Q: What does r2SCAN give for VRuAs (Pnma)?
A: The magnetic moment is 0.00 μ_B/atom.

Q: What does r2SCAN+rVV10 give for CsKH2 (P-3m1)?
A: The magnetic moment is 0.00 μ_B/atom.

Task: estimate the r2SCAN result for Lu₂ZrO₃F₄ (C2).
Answer: magnetic moment 0.00 μ_B/atom

Q: What does r2SCAN+rVV10 give for RbCr2SbTe2 (P-6m2)?
A: The magnetic moment is 0.00 μ_B/atom.